| Compound | Space group | Case | Theory | Remark | Result |
|---|---|---|---|---|---|
| HfO2(-111) (monoclinic, fluorinated, 18.3 F/nm²) | - | one impact of a neutral 25 eV Cl atom, incidence ⊥ surface, F 1.14 Å off the incident axis at height 1.0 Å, Hf 1.30 Å off it at depth 0.5 Å, slab T = 0 K, depth from the top host atom (+ below, − above) | r2SCAN molecular dynamics | one trajectory, not a mean | kinetic energy of the projectile (at 0.8 fs) 25.05 eV; kinetic energy of the projectile (at 6.2 fs) 25.06 eV; kinetic energy of the projectile (at 11.6 fs) 24.64 eV; kinetic energy of the projectile (at 17.1 fs) 21.49 eV; kinetic energy of the projectile (at 23.3 fs) 16.54 eV; kinetic energy of the projectile (at 30.4 fs) 11.36 eV |
| α-cristobalite SiO2(101) with a single-silanol density of 4.9 nm⁻² | - | band of the antisymmetric Si-O stretch of O bonded to two Si and Y (one mode per cell) at the reacting site before the step Y-O-H* + HfCl4 → Y-O-HfCl3* + HCl (earlier: YCp3 binds at O-H and loses Cp as CpH, then H2O replaces the grafted group's Cp with OH, releasing CpH (twice)), computational cell 1.6 nm² in area | rev-vdW-DF2 | not checked against measurements; one OH had gained or lost an atom beforehand, which the equation doesn't show | infrared intensity (per cell, field normal to the surface) 29 km/mol |
| elemental ruthenium | P6_3/mmc | Al-Cl pair (Al on Ru's site and Cl off-centre on a vacant Ru site), 3.68 Å pair in a 96-site cell, parent sites 4.27 Å apart, 3 host atoms common to both first shells, Cl–Ru coordination number 3 | DFT-r2SCAN | this method missed its lab check on indium's pairs in Cu and Ag; may include binding to the vacancy beside Cl; the interaction reaches far, so further shells and periodic images may matter | binding energy (positive if they attract) -0.080 eV |
| bare Ge(100) in the p(2×2) buckled-dimer reconstruction | - | Ti atom (in Cl3Ti; bonded to 3 Cl, and to 2 Ge of the surface) of the adsorbed product of the step TiCl4 → TiCl3* + Cl*, adsorbate coverage of 0.78 per nm² | r2SCAN ΔSCF on r2SCAN+rVV10 geometries | not checked against measurements; the product may have lower forms; less sure, as electrons probably drifted into a level that the hole pulls down; less sure for a transition metal in a compound | core-level Ti 2p3/2 binding-energy shift (relative to Ti bonded to 4 Cl in gaseous TiCl4) -4.35 eV; final-state (screening) part of the Ti 2p3/2 shift (relative to Ti bonded to 4 Cl in gaseous TiCl4) -3.30 eV |
| rutile germanium(IV) oxide | P4_2/mnm | copper at the germanium position (Cu_Ge), charge -2, spin 1/2, about C2h symmetry, nucleus: Ge with 6 O at 1.80 to 1.93 Å, 2.83 Å from the atom with the most spin, mean of 2 alike | DFT-HSE06 | the isotropic part lacks core polarization | principal ⁷³Ge hyperfine value (smallest in size) 3.50 MHz; principal ⁷³Ge hyperfine value (middle in size) 3.60 MHz; principal ⁷³Ge hyperfine value (largest in size) 3.84 MHz |
| bare Ni(111) | - | ordered monolayer of the amine C4H11N (R-NH2 → RNH2*, R = butyl), 5.5 molecules per nm², 2 per cell | rev-vdW-DF2 | this kind of calculation missed its lab check | monolayer thickness (from the uncoated surface's top atom to the molecules', not counting H) 6.8 Å |
| adsorbed CH3C(C)(CH3)NH2 on W(110) | - | - | rev-vdW-DF2 | - | shortest bond from adsorbate C to surface W 2.10 Å; shortest bond from adsorbate N to surface W 2.29 Å; longest C-C bond length within the adsorbate 1.54 Å; C-N bond length within the adsorbate 1.52 Å |
| 3C-carborundum | F-43m | chromium at the carbon position (Cr_C), charge state +2, 2 unpaired electrons, off-site Cr resembling a vacancy-interstitial pair, free-carrier scattering neglected, defect concentration 1 × 10²⁰ cm⁻³ | PBEsol (partly with r2SCAN force constants) + T-matrix and Boltzmann transport | the same calculation in r2SCAN missed its lab check on dopants that give free carriers; the defect's scattering is probably a little low; leaves out scattering by the defect's spin or reorientation; may not be converged in the phonon mesh; from a small supercell, whose images affect the defect strongly; the force constants are rough; sensitive to a small gap between the defect's levels | reduction of the lattice thermal conductivity at 300 K 74 %; added thermal resistivity at 300 K 5.9 m K/kW |
| adsorbed N2H4 on bare Ta(110) | - | intact molecule, surface coverage 0.81 nm^-2 | r2SCAN+rVV10 | - | deformation energy of the surface 0.20 eV; deformation energy of the adsorbate 0.23 eV; interaction energy of the deformed adsorbate and surface -2.32 eV; nonlocal dispersion term of the adsorption energy -0.27 eV; zero-point energy change on adsorption 0.07 eV; highest harmonic wavenumber of the adsorbate 3453 cm-1 |
| hydroxylated α-Al2O3(0001), with 15.3 bridging OH per nm² | - | Co atom (in a molecule with no bond to the surface; bonded to 5 C and Co; one of 2 alike) of intact adsorbed dicobalt hexacarbonyl tert-butylacetylene, coverage 0.73 per nm² | HSE06 ΔSCF on r2SCAN+rVV10 geometries | not checked against measurements; less sure for a transition metal in a compound | core-level Co 2p3/2 binding-energy shift (relative to Co bonded to 5 C and Co in gaseous CCTBA) -0.89 eV |
| non-crystalline In-Zn oxide of metal composition In:Zn = 1:2 | - | H atom (of a hydroxyl; nearest O at 0.987 and 1.75 Å; its O has Zn at 1.99 Å (which has 4 O), Zn at 2.00 Å (4 O), Zn at 2.15 Å (4 O)) at interstitial H (charge +1; as a hydroxyl; nearest metals Zn at 2.3 Å, Zn at 2.5 Å, Zn at 2.5 Å, In at 2.6 Å and Zn at 2.7 Å) | HSE06 on r2SCAN geometries | such values missed their lab check, which had only other elements; a learned potential made the glass | quadrupole coupling C_Q of ²H 0.226 MHz; field-gradient asymmetry η 0.04 |
| amorphous In-Ga oxide (In:Ga = 2:1) | - | In atom (bonded to 6 O; to 5 O without the defect; 2.61 Å from the defect) at an O vacancy holding two H (charge +2; as one H on metal and a hydroxyl; the missing O was bonded to 2 In and 2 Ga; nearest metals Ga at 1.8 Å, Ga at 1.9 Å, In at 2.7 Å, In at 3.2 Å and Ga at 3.5 Å) | DFT-r2SCAN | not checked against measurements; a learned potential made the glass; includes a lasting rearrangement of the glass; without the cell's charged background, about 0.2 eV higher per unit of positive charge; with the core hole its sign may differ | initial-state In 1s binding-energy shift (relative to its element's mean in the defect-free film) 0.13 eV; initial-state In 1s binding-energy shift (relative to the same atom without the defect) -0.39 eV |
| w-aluminium nitride | - | sodium at the aluminum position (Na_Al), charge +2, spin 1, about C3v symmetry, nucleus: N with 3 Al at 1.91 Å and 1 Na at 2.28 Å, 3.58 Å from the atom with the most spin | DFT-HSE06 | the ground state is unsure; may be spin-contaminated | isotropic ¹⁴N hyperfine coupling a -9.27 MHz; axial ¹⁴N hyperfine coupling b (A∥ = a + 2b) -17.1 MHz; quadrupole coupling eQVzz/h of ¹⁴N 5.70 MHz; field-gradient asymmetry η 0.00; net spin on the atom (in its Voronoi cell) -0.733 electrons; net s spin on the atom (in its PAW sphere) -0.016 electrons |
| clean rutile TiO2(110) | - | Cl atom (in Cl3Si; bonded to Si; Cl-Si 2.05 Å; one of 2 alike) of the adsorbed product of the step Si2Cl6 → SiCl3* + SiCl3* (SiCl3 = trichlorosilyl), adsorbate coverage of 0.87 per nm² | PBEsol ΔSCF on r2SCAN+rVV10 geometries | not checked against measurements; the product may have lower forms | core-level Cl 2p3/2 binding-energy shift (relative to Cl bonded to Si in gaseous Si2Cl6) -2.06 eV |
| amorphous In-Ga-Zn oxide (In:Ga:Zn = 1:3:2) | - | O atom (bonded to 2 In, 1 Ga and 1 Zn; 3.43 Å from the defect) at an O vacancy (charge 0; the missing O was bonded to 2 In and 1 Ga; nearest metals In at 1.3 Å, In at 1.8 Å, Ga at 2.9 Å, Zn at 3.3 Å and Zn at 3.5 Å) | LAK on r2SCAN geometries | such values missed their lab check; a learned potential made the glass | quadrupole coupling C_Q of ¹⁷O -2.59 MHz |